Calculated properties

Within TASK, Ag<sub>6</sub>SiF<sub>12</sub> (P-1, triclinic) is found to have a computed excess of the least direct gap over the band gap in TASK of 0.08 eV.

Within TASK, Ruddlesden-Popper ZrBa<sub>2</sub>O<sub>4</sub> (I4/mmm, tetragonal) is found to have a computed excess of the least direct gap over the band gap in TASK of 0.13 eV.